Relaxed structures from a DFT study of Al on Hf's site near the interface of monoclinic HfO2(001) on amorphous SiO2

They can include metastable forms and reference structures, such as a clean host or a free molecule. Learned potentials proposed many of the starting structures, and made any amorphous part.

A periodic cell (AlHf49O178Si39, charge -1), relaxed in r2SCAN:
267
Lattice="11.4649 0 0 0.1224 11.5557 0 0 0 26.6217" pbc="T T T"
O 10.459 1.829 0.043
O 0.517 4.034 0.008
O 1.008 6.655 0.051
O 3.462 11.299 0.098
O 2.938 8.636 0.17
O 7.94 8.946 0.169
O 5.784 4.351 0.268
Al 4.57 5.768 0.395
O 2.753 2.263 0.474
O 0.596 9.221 0.469
O 7.407 0.27 0.592
O 9.595 5.247 0.59
O 5.834 6.907 0.568
Hf 5.637 11.347 0.652
Hf 10.041 9.002 0.945
Hf 7.598 4.588 1.144
Hf 0.731 2.221 1.197
Hf 9.075 0.815 1.353
Hf 4.593 3.046 1.435
Hf 0.183 5.608 1.54
Hf 2.395 10.005 1.548
O 8.184 2.77 1.668
O 3.697 4.904 1.709
Hf 6.85 8.024 1.714
O 1.163 0.317 1.75
O 5.793 9.712 1.862
O 10.619 7.341 1.985
O 5.455 1.419 2.38
O 10.068 10.719 2.362
O 0.929 3.757 2.504
O 7.757 6.125 2.489
O 10.759 1.778 2.697
O 8.627 8.658 2.739
O 6.247 4.038 2.77
O 3.204 8.501 2.753
O 3.847 11.002 2.768
O 1.579 6.263 2.891
O 3.469 2.824 3.201
O 1.103 9.723 3.234
O 8.124 0.609 3.251
O 10.359 5.13 3.256
O 5.855 7.571 3.471
Hf 0.194 -0.001 3.601
Hf 2.622 4.681 3.636
Hf 7.125 2.333 3.651
Hf 9.514 6.954 3.704
Hf 4.778 9.347 3.739
Hf 3.952 1.03 4.035
Hf 10.868 3.377 4.119
Hf 1.772 7.95 4.127
Hf 8.654 10.328 4.065
Hf 6.306 5.694 4.164
O 1.912 0.773 4.411
O 6.651 10.052 4.434
O 8.841 3.072 4.462
O 4.317 5.375 4.49
O 11.207 7.578 4.577
O 5.858 1.34 5.023
O 10.522 10.573 5.031
O 1.316 3.668 5.076
O 8.216 5.938 5.123
O 3.672 8.241 5.236
O 11.134 1.492 5.322
O 4.356 10.739 5.348
O 6.589 3.793 5.362
O 2.071 6.101 5.432
O 8.933 8.407 5.387
O 3.581 2.057 5.902
O 1.357 9.014 5.914
O 8.269 11.329 5.907
O 10.497 4.378 5.962
O 5.958 6.602 6.051
Hf 1.575 1.749 6.26
Hf 8.48 4.069 6.319
Hf 10.843 8.634 6.327
Hf 6.281 10.966 6.269
Hf 3.925 6.37 6.38
Hf 9.901 0.43 6.679
Hf 5.309 2.754 6.697
Hf 0.776 5.073 6.762
Hf 7.704 7.356 6.775
Hf 3.103 9.658 6.753
O 2.138 11.466 7.049
O 8.957 2.244 7.112
O 4.371 4.537 7.149
O 6.71 9.134 7.099
O 11.313 6.868 7.232
O 6.205 1.057 7.646
O 10.874 10.297 7.636
O 1.649 3.365 7.703
O 8.576 5.659 7.768
O 3.999 7.959 7.807
O 0.089 1.306 7.942
O 4.779 10.525 7.933
O 7.013 3.638 7.982
O 2.443 5.925 8.049
O 9.351 8.203 8.042
O 8.815 0.089 8.507
O 4.274 2.432 8.54
O 1.993 9.304 8.513
O 11.155 4.718 8.623
O 6.665 7.04 8.69
Hf 7.907 1.882 8.882
Hf 5.667 8.813 8.937
Hf 1.082 11.126 8.863
Hf 3.321 4.213 8.965
Hf 10.235 6.522 9.059
Hf 4.704 0.601 9.272
Hf 9.38 9.849 9.34
Hf 0.161 2.904 9.357
Hf 7.104 5.209 9.417
Hf 2.497 7.559 9.454
O 2.706 0.247 9.674
O 7.397 9.535 9.73
O 9.633 2.449 9.86
O 5.097 4.897 9.863
O 0.528 7.111 9.923
O 6.59 0.84 10.242
O 11.255 10.13 10.2
O 2.022 3.174 10.301
O 8.96 5.384 10.403
O 4.432 7.735 10.412
O 0.458 0.996 10.541
O 7.328 3.296 10.527
O 5.137 10.231 10.514
O 2.828 5.601 10.639
O 9.689 7.912 10.745
O 4.318 1.615 11.074
O 2.109 8.851 11.114
O 8.967 10.966 11.132
O 11.253 3.875 11.26
Hf 2.316 1.205 11.521
O 6.718 6.122 11.54
Hf 9.214 3.636 11.579
Hf 4.715 5.924 11.625
Hf 7.062 10.457 11.596
Hf 0.114 8.254 11.71
Hf 6.133 2.195 11.781
Hf 10.751 11.537 11.823
Hf 3.852 9.468 11.901
Hf 1.557 4.588 12.026
Hf 8.423 7.033 12.377
O 7.541 8.765 12.386
O 3.031 11.149 12.37
O 5.009 3.844 12.491
O 1.466 6.88 12.569
O 11.001 9.841 12.715
O 9.641 1.653 12.797
O 2.537 2.885 12.846
O 7.206 0.67 12.875
O 7.609 3.076 13.042
O 4.004 7.73 13.025
O 0.692 0.655 13.148
O 9.362 4.933 13.1
O 5.466 10.496 13.086
O 10.496 7.071 13.188
O 3.294 5.397 13.271
Si 3.996 3.089 13.54
O 4.77 1.581 13.62
Si 8.248 1.707 13.638
Si 2.716 6.885 13.591
O 0.49 4.781 13.666
Si 10.598 5.58 13.947
Si 5.03 0.03 14.239
O 1.593 9.809 14.268
O 8.102 6.939 14.375
Si 0.833 11.282 14.46
O 3.883 3.518 15.052
O 2.286 7.386 15.077
O 3.941 10.988 15.091
O 10.796 11.031 15.074
O 8.197 1.677 15.265
O 6.139 0.23 15.39
Si 1.591 8.78 15.536
O 10.417 5.376 15.554
O 8.939 9.149 15.587
O 1.54 0.405 15.703
Si 8.245 7.674 15.782
O 11.503 8.626 15.941
Si 10.351 9.783 16.02
Si 6.89 1.374 16.227
Si 2.904 11.099 16.307
O 5.988 2.722 16.434
O 6.783 7.823 16.437
Si 4.595 3.57 16.485
O 2.42 9.582 16.692
O 4.779 5.143 16.79
O 9.078 6.93 16.994
Si 10.286 5.863 17.088
O 3.514 2.953 17.506
O 10.279 10.324 17.527
O 3.422 0.299 17.572
O 0.206 6.554 17.569
O 7.22 0.774 17.694
O 4.588 7.699 17.68
Si 6.1 8.308 17.799
O 6.33 9.897 17.863
Si 4.231 6.133 17.954
O 2.657 5.967 18.178
O 10.028 4.718 18.258
Si 3.08 1.672 18.373
O 1.508 1.679 18.711
Si 7.045 11.077 18.71
Si 1.232 6.376 18.797
Si 10.083 10.581 19.097
O 6.677 7.709 19.208
O 5.037 5.649 19.269
O 8.479 10.677 19.371
O 10.738 0.381 19.49
O 1.365 7.744 19.625
O 3.994 1.73 19.687
Si 10.725 4.401 19.725
O 0.663 5.212 19.764
Si 0.396 1.47 19.878
O 5.961 11.382 19.867
O 11.045 2.849 19.998
O 10.765 9.382 19.954
Si 6.179 6.443 20.085
O 7.43 5.485 20.373
Si 0.758 8.926 20.523
O 1.83 10.152 20.462
Si 4.835 0.787 20.686
O 9.817 4.858 20.99
O 1.201 1.017 21.233
O 5.851 1.719 21.509
O 5.482 6.835 21.505
O 3.698 -0.001 21.561
Si 8.347 5.006 21.618
Si 2.214 11.246 21.614
O 5.235 4.206 21.972
O 0.618 8.467 22.07
O 7.755 3.576 22.167
Si 6.244 3.003 22.384
Si 5.014 5.703 22.567
O 8.284 6.139 22.796
O 1.757 10.6 23.044
O 3.506 5.845 23.056
Si 0.829 9.289 23.459
O 6.043 2.475 23.909
O 5.944 5.807 23.89
O 10.847 9.757 23.991
Si 7.357 6.532 24.09
O 10.139 0.657 24.271
O 1.599 4.805 24.295
O 11.284 2.942 24.36
O 7.141 8.096 24.354
Si 3.141 5.166 24.498
O 8.318 10.345 24.466
O 3.536 1.329 24.585
O 1.46 8.363 24.607
O 3.999 3.803 24.753
O 10.563 5.401 24.759
Si 9.841 10.723 24.787
Si 4.76 2.393 24.879
Si 0.279 4.346 25.041
Si 11.088 1.578 25.16
Si 7.299 9.403 25.323
O 8.039 5.852 25.414
O 1.107 1.004 25.636
O 3.512 6.103 25.711
O 5.949 10.204 25.663
Si 9.612 6.137 25.832
Si 2.728 1.025 25.964
O 9.956 7.675 25.989
Si 1.532 8.116 26.228
O 5.214 1.859 26.364
O 9.991 10.773 26.402

A periodic cell (AlHf49O178Si39, net moment 1 μB), relaxed in r2SCAN:
267
Lattice="11.4649 0 0 0.1224 11.5557 0 0 0 26.6217" pbc="T T T"
O 10.458 1.831 0.043
O 0.515 4.038 0.008
O 1.03 6.641 0.067
O 3.423 11.257 0.075
O 7.946 8.934 0.158
O 5.792 4.328 0.26
O 3.017 8.557 0.268
Al 4.579 5.737 0.373
O 2.752 2.234 0.481
O 5.83 6.893 0.548
O 0.654 9.217 0.512
O 7.433 0.255 0.581
O 9.597 5.255 0.591
Hf 5.673 11.357 0.607
Hf 10.018 9.001 0.962
Hf 7.598 4.581 1.141
Hf 0.727 2.24 1.192
Hf 9.091 0.82 1.365
Hf 4.592 3.032 1.436
Hf 0.157 5.592 1.557
Hf 2.358 10.113 1.599
O 8.185 2.764 1.663
O 3.694 4.889 1.691
Hf 6.829 8.021 1.694
O 1.143 0.336 1.772
O 5.765 9.718 1.829
O 10.63 7.353 1.994
O 5.44 1.396 2.376
O 10.081 10.715 2.379
O 0.914 3.763 2.504
O 7.746 6.13 2.48
O 3.166 8.474 2.611
O 10.749 1.788 2.697
O 8.614 8.662 2.717
O 6.245 4.029 2.762
O 3.807 10.993 2.803
O 1.572 6.26 2.879
O 8.122 0.607 3.248
O 3.466 2.826 3.199
O 10.345 5.137 3.253
O 1.143 9.768 3.286
O 5.829 7.573 3.44
Hf 0.163 0.04 3.648
Hf 2.615 4.678 3.637
Hf 7.122 2.332 3.656
Hf 9.49 6.961 3.704
Hf 4.797 9.36 3.723
Hf 3.945 1.045 4.055
Hf 10.853 3.387 4.132
Hf 1.723 7.939 4.115
Hf 8.646 10.326 4.071
Hf 6.297 5.692 4.158
O 1.901 0.796 4.411
O 6.627 10.05 4.412
O 8.832 3.073 4.46
O 4.308 5.375 4.474
O 11.191 7.579 4.573
O 5.852 1.35 5.022
O 10.512 10.578 5.038
O 1.307 3.673 5.073
O 8.204 5.944 5.115
O 3.627 8.265 5.136
O 11.12 1.495 5.321
O 4.358 10.741 5.343
O 6.581 3.806 5.357
O 2.058 6.108 5.417
O 8.92 8.412 5.369
O 3.574 2.06 5.906
O 1.339 8.985 5.921
O 8.253 11.323 5.897
O 10.485 4.382 5.96
O 5.94 6.624 6.021
Hf 1.565 1.758 6.274
Hf 8.467 4.072 6.328
Hf 10.824 8.635 6.342
Hf 6.264 10.973 6.281
Hf 3.912 6.37 6.366
Hf 9.881 0.431 6.696
Hf 5.305 2.766 6.705
Hf 3.081 9.666 6.732
Hf 0.766 5.079 6.769
Hf 7.686 7.359 6.775
O 2.121 11.465 7.033
O 8.943 2.246 7.107
O 4.361 4.552 7.135
O 6.702 9.142 7.085
O 11.299 6.868 7.227
O 6.193 1.058 7.641
O 10.862 10.295 7.638
O 1.641 3.368 7.7
O 8.563 5.662 7.762
O 3.987 7.971 7.75
O 0.079 1.308 7.938
O 4.766 10.532 7.923
O 7 3.64 7.978
O 2.433 5.93 8.037
O 9.336 8.205 8.031
O 8.801 0.091 8.505
O 4.271 2.446 8.535
O 1.993 9.315 8.504
O 11.147 4.722 8.618
O 6.647 7.043 8.668
Hf 7.896 1.887 8.891
Hf 5.652 8.82 8.93
Hf 1.073 11.13 8.869
Hf 3.311 4.223 8.969
Hf 10.222 6.525 9.065
Hf 4.69 0.608 9.273
Hf 0.15 2.909 9.364
Hf 7.093 5.218 9.424
Hf 2.482 7.567 9.446
Hf 9.368 9.845 9.35
O 2.693 0.263 9.661
O 7.381 9.535 9.722
O 9.623 2.454 9.854
O 5.087 4.904 9.852
O 0.518 7.114 9.917
O 6.581 0.846 10.237
O 11.249 10.136 10.199
O 2.016 3.183 10.298
O 8.955 5.388 10.398
O 4.419 7.743 10.379
O 0.449 1.002 10.544
O 7.319 3.303 10.524
O 5.125 10.24 10.504
O 2.82 5.61 10.631
O 9.68 7.924 10.733
O 4.307 1.618 11.069
O 2.1 8.849 11.106
O 8.958 10.965 11.128
O 11.244 3.876 11.256
Hf 2.305 1.214 11.526
O 6.71 6.129 11.521
Hf 9.206 3.638 11.585
Hf 4.705 5.926 11.622
Hf 7.051 10.461 11.596
Hf 0.107 8.256 11.712
Hf 6.123 2.198 11.783
Hf 10.744 11.539 11.829
Hf 3.845 9.473 11.893
Hf 1.55 4.594 12.029
Hf 8.413 7.039 12.384
O 7.529 8.769 12.381
O 3.013 11.149 12.353
O 5.001 3.853 12.478
O 1.461 6.884 12.57
O 10.986 9.838 12.714
O 9.631 1.659 12.786
O 2.533 2.89 12.848
O 7.2 0.671 12.869
O 7.598 3.077 13.039
O 4.008 7.718 12.994
O 9.354 4.931 13.104
O 5.452 10.506 13.078
O 0.677 0.653 13.157
O 10.486 7.068 13.172
O 3.288 5.395 13.264
Si 3.994 3.101 13.54
O 4.769 1.591 13.61
Si 8.242 1.709 13.636
Si 2.718 6.886 13.584
O 0.48 4.782 13.66
Si 10.591 5.582 13.949
Si 5.027 0.04 14.239
O 1.594 9.815 14.264
O 8.102 6.943 14.374
Si 0.827 11.283 14.474
O 3.901 3.534 15.05
O 2.312 7.394 15.07
O 3.932 11.007 15.084
O 10.797 11.016 15.098
O 8.2 1.677 15.26
O 6.138 0.237 15.386
Si 1.602 8.781 15.529
O 10.428 5.39 15.557
O 8.945 9.137 15.607
O 1.535 0.411 15.711
Si 8.242 7.666 15.792
O 11.514 8.599 15.918
Si 10.364 9.755 16.037
Si 6.897 1.375 16.229
Si 2.903 11.106 16.309
O 5.998 2.724 16.438
O 6.774 7.812 16.433
Si 4.609 3.578 16.488
O 2.422 9.586 16.688
O 4.787 5.15 16.799
O 9.063 6.91 17.003
Si 10.285 5.86 17.098
O 3.523 2.955 17.5
O 3.427 0.299 17.575
O 0.191 6.568 17.596
O 10.327 10.251 17.562
O 7.241 0.766 17.688
O 4.59 7.705 17.693
Si 6.106 8.303 17.802
O 6.358 9.889 17.862
Si 4.229 6.139 17.96
O 2.652 5.98 18.173
O 10.038 4.7 18.254
Si 3.098 1.677 18.373
O 1.529 1.693 18.723
Si 7.074 11.069 18.707
Si 1.231 6.372 18.811
Si 10.114 10.556 19.121
O 6.688 7.697 19.207
O 5.025 5.652 19.281
O 8.507 10.671 19.373
O 10.774 0.361 19.482
O 4.025 1.732 19.68
Si 10.733 4.383 19.721
O 1.364 7.723 19.669
O 0.675 5.188 19.763
Si 0.414 1.464 19.88
O 5.988 11.376 19.862
O 11.044 2.832 20.008
O 10.784 9.383 20.031
Si 6.183 6.435 20.082
O 7.428 5.467 20.372
O 1.86 10.136 20.494
Si 0.784 8.914 20.569
Si 4.865 0.785 20.674
O 9.825 4.852 20.984
O 1.22 1.012 21.238
O 5.881 1.709 21.509
O 5.5 6.828 21.512
O 3.729 0.005 21.559
Si 8.355 4.995 21.609
Si 2.248 11.254 21.616
O 5.241 4.192 21.976
O 0.692 8.462 22.132
O 7.768 3.571 22.179
Si 6.259 2.994 22.381
Si 5.025 5.691 22.562
O 8.294 6.129 22.791
O 3.515 5.83 23.054
O 1.813 10.628 23.07
Si 0.911 9.315 23.495
O 6.041 2.47 23.911
O 5.949 5.792 23.894
Si 7.362 6.521 24.075
O 10.93 9.74 24.058
O 10.15 0.639 24.275
O 1.602 4.804 24.299
O 7.145 8.087 24.336
O 11.272 2.946 24.36
Si 3.146 5.161 24.493
O 8.37 10.311 24.464
O 3.533 1.32 24.581
O 1.599 8.442 24.683
O 3.993 3.795 24.783
O 10.575 5.416 24.764
Si 9.884 10.703 24.802
Si 4.758 2.385 24.871
Si 0.278 4.347 25.036
Si 11.082 1.58 25.156
Si 7.322 9.388 25.299
O 8.047 5.866 25.414
O 1.099 1.005 25.636
O 5.975 10.204 25.63
O 3.514 6.111 25.702
Si 9.616 6.145 25.832
Si 2.718 1.014 25.951
O 9.99 7.678 26.004
Si 1.526 8.093 26.272
O 5.208 1.834 26.358
O 10.024 10.759 26.421

A periodic cell (AlHf49O178Si39, net moment 1 μB), relaxed in r2SCAN:
267
Lattice="11.4649 0 0 0.1224 11.5557 0 0 0 26.6217" pbc="T T T"
O 0.539 4.033 -0.001
O 10.481 1.777 0.091
O 8.028 8.779 0.103
O 3.415 11.185 0.061
O 6.128 4.158 0.268
O 2.874 8.18 0.379
O 2.779 2.213 0.51
O 9.632 5.22 0.524
O 0.669 9.241 0.48
O 7.443 0.22 0.648
Al 3.83 6.569 0.631
O 5.495 7.025 0.62
Hf 5.656 11.394 0.744
Hf 10.027 9.041 1.05
Hf 0.778 2.186 1.204
Hf 7.721 4.49 1.236
Hf 9.1 0.795 1.414
Hf 4.692 3.235 1.362
Hf 0.103 5.533 1.59
Hf 2.411 9.997 1.611
O 3.671 5.064 1.682
Hf 6.789 7.953 1.653
O 1.2 0.28 1.781
O 8.292 2.688 1.796
O 5.873 9.716 1.907
O 10.605 7.327 1.974
O 5.479 1.492 2.358
O 7.744 6.169 2.445
O 10.122 10.689 2.389
O 0.916 3.755 2.506
O 10.811 1.742 2.731
O 8.62 8.675 2.732
O 3.904 11.021 2.73
O 6.287 4.04 2.809
O 1.567 6.295 2.802
O 3.258 8.492 2.775
O 3.534 2.918 3.175
O 10.308 5.103 3.207
O 8.147 0.572 3.298
O 1.157 9.728 3.251
O 5.882 7.581 3.479
Hf 2.632 4.705 3.626
Hf 0.224 0.015 3.652
Hf 7.144 2.313 3.688
Hf 9.489 6.979 3.713
Hf 4.837 9.368 3.769
Hf 3.979 1.099 3.999
Hf 8.663 10.309 4.115
Hf 10.877 3.356 4.15
Hf 6.309 5.704 4.17
Hf 1.79 7.942 4.155
O 1.948 0.809 4.39
O 8.864 3.049 4.5
O 4.32 5.402 4.485
O 6.673 10.041 4.48
O 11.21 7.58 4.557
O 5.866 1.331 5.024
O 10.547 10.579 5.049
O 1.326 3.683 5.068
O 8.223 5.943 5.106
O 3.691 8.254 5.245
O 11.167 1.496 5.338
O 4.368 10.759 5.34
O 6.608 3.793 5.379
O 2.073 6.117 5.398
O 8.946 8.407 5.384
O 3.602 2.087 5.876
O 10.506 4.402 5.946
O 1.369 9.011 5.911
O 8.284 11.321 5.942
O 5.967 6.6 6.058
Hf 1.609 1.762 6.276
Hf 8.488 4.071 6.341
Hf 10.856 8.638 6.34
Hf 6.282 10.979 6.3
Hf 3.935 6.382 6.389
Hf 9.915 0.437 6.711
Hf 5.322 2.769 6.714
Hf 0.785 5.081 6.768
Hf 7.706 7.363 6.793
Hf 3.121 9.671 6.761
O 2.151 11.476 7.039
O 8.982 2.257 7.132
O 4.384 4.55 7.149
O 6.716 9.138 7.109
O 11.327 6.875 7.226
O 10.889 10.296 7.645
O 6.216 1.069 7.656
O 1.662 3.372 7.696
O 8.585 5.668 7.765
O 4.012 7.965 7.811
O 4.788 10.536 7.935
O 0.107 1.311 7.952
O 7.025 3.643 7.994
O 2.449 5.934 8.033
O 9.362 8.209 8.037
O 8.838 0.101 8.525
O 4.274 2.44 8.535
O 2.006 9.316 8.508
O 11.164 4.723 8.612
O 6.68 7.049 8.694
Hf 7.921 1.891 8.905
Hf 1.094 11.134 8.877
Hf 3.33 4.227 8.973
Hf 5.677 8.82 8.954
Hf 10.243 6.53 9.068
Hf 4.711 0.614 9.288
Hf 0.168 2.913 9.369
Hf 7.113 5.218 9.436
Hf 9.391 9.849 9.359
Hf 2.507 7.571 9.463
O 2.715 0.261 9.675
O 7.404 9.551 9.732
O 9.646 2.457 9.872
O 5.105 4.904 9.865
O 0.537 7.12 9.92
O 11.27 10.143 10.207
O 6.599 0.854 10.252
O 2.032 3.19 10.3
O 8.977 5.392 10.401
O 4.445 7.746 10.415
O 7.341 3.307 10.54
O 5.144 10.246 10.518
O 0.469 1.009 10.551
O 2.838 5.618 10.633
O 9.698 7.931 10.737
O 4.325 1.63 11.076
O 2.121 8.859 11.111
O 8.976 10.973 11.14
O 11.262 3.888 11.261
Hf 2.322 1.22 11.534
O 6.729 6.127 11.534
Hf 9.224 3.644 11.596
Hf 4.722 5.933 11.633
Hf 7.069 10.473 11.607
Hf 0.122 8.268 11.714
Hf 6.141 2.207 11.798
Hf 10.76 11.551 11.835
Hf 3.864 9.479 11.91
Hf 1.564 4.605 12.033
Hf 8.425 7.046 12.39
O 7.539 8.775 12.382
O 3.033 11.158 12.366
O 5.016 3.859 12.492
O 1.473 6.891 12.568
O 11.005 9.85 12.717
O 9.648 1.67 12.801
O 7.217 0.681 12.882
O 2.545 2.9 12.852
O 4.014 7.733 13.022
O 7.615 3.087 13.056
O 9.366 4.95 13.105
O 5.468 10.514 13.091
O 0.696 0.666 13.159
O 10.497 7.086 13.181
O 3.298 5.406 13.27
Si 4.005 3.107 13.548
O 4.776 1.597 13.621
Si 2.723 6.896 13.593
Si 8.257 1.718 13.651
O 0.492 4.795 13.664
Si 10.604 5.599 13.95
Si 5.033 0.046 14.25
O 1.599 9.824 14.268
O 8.091 6.957 14.376
Si 0.833 11.293 14.474
O 3.908 3.546 15.056
O 2.294 7.398 15.075
O 3.937 11.01 15.094
O 10.794 11.036 15.081
O 8.209 1.682 15.276
O 6.144 0.243 15.396
Si 1.593 8.79 15.534
O 10.426 5.409 15.554
O 8.932 9.155 15.595
O 1.537 0.416 15.716
Si 8.225 7.686 15.789
O 11.502 8.626 15.921
Si 10.351 9.781 16.023
Si 6.9 1.382 16.24
Si 2.903 11.108 16.315
O 6.003 2.733 16.444
O 6.762 7.832 16.441
Si 4.613 3.584 16.495
O 2.417 9.591 16.693
O 4.793 5.154 16.814
O 9.046 6.929 16.997
Si 10.269 5.883 17.09
O 3.524 2.958 17.5
O 10.297 10.299 17.54
O 3.422 0.303 17.582
O 0.163 6.604 17.595
O 7.23 0.772 17.701
O 4.565 7.71 17.68
Si 6.08 8.311 17.809
O 6.334 9.896 17.877
Si 4.198 6.147 17.953
O 2.617 5.978 18.13
O 10.022 4.718 18.238
Si 3.085 1.684 18.372
O 1.511 1.706 18.701
Si 7.055 11.076 18.718
Si 1.214 6.394 18.795
Si 10.096 10.58 19.104
O 6.633 7.702 19.226
O 4.95 5.672 19.304
O 8.491 10.674 19.377
O 10.75 0.386 19.478
O 1.386 7.752 19.637
O 4 1.74 19.686
Si 10.711 4.41 19.707
O 0.646 5.228 19.761
Si 0.396 1.489 19.86
O 5.97 11.387 19.874
O 11.033 2.86 19.989
O 10.785 9.396 19.985
Si 6.121 6.44 20.1
O 7.364 5.459 20.361
Si 0.785 8.94 20.528
O 1.85 10.171 20.47
Si 4.846 0.801 20.682
O 9.783 4.87 20.958
O 1.206 1.048 21.218
O 5.868 1.729 21.504
O 5.45 6.819 21.541
O 3.707 0.026 21.571
Si 8.317 5.017 21.588
Si 2.222 11.287 21.601
O 5.199 4.188 22.019
O 0.677 8.479 22.086
O 7.739 3.603 22.192
Si 6.239 3.002 22.398
Si 5.006 5.687 22.613
O 8.271 6.186 22.737
O 1.742 10.667 23.043
O 3.513 5.82 23.154
Si 0.865 9.335 23.448
O 6.032 2.454 23.918
O 5.968 5.798 23.912
Si 7.355 6.585 24.03
O 10.862 9.692 24.017
O 1.615 4.557 24.211
O 10.155 0.59 24.302
O 7.067 8.143 24.286
O 11.186 2.879 24.39
Si 3.097 5.072 24.538
O 8.327 10.322 24.488
O 3.526 1.346 24.599
O 1.581 8.488 24.631
O 10.596 5.356 24.682
Si 9.855 10.664 24.805
Si 4.776 2.377 24.911
O 4.071 3.829 24.931
Si 0.277 4.264 25.01
Si 11.082 1.518 25.198
Si 7.295 9.381 25.322
O 8.11 6.025 25.361
O 1.117 0.995 25.67
O 3.118 6.057 25.765
Si 9.674 6.094 25.767
O 5.983 10.173 25.776
Si 2.748 0.989 25.984
O 10.152 7.643 25.98
Si 1.454 8.098 26.197
O 5.197 1.804 26.385
O 10.007 10.702 26.421
O 0.686 6.675 26.481
